Ca<sub>3</sub>Ni<sub>4</sub>Si<sub>4</sub>N<sub>3</sub> (No. 139) by PBEsol+DMFT => largest lasting magnetic moment of any d shell in the paramagnetic regime 0.040 μB, largest instantaneous d-electron local moment 0.971 μB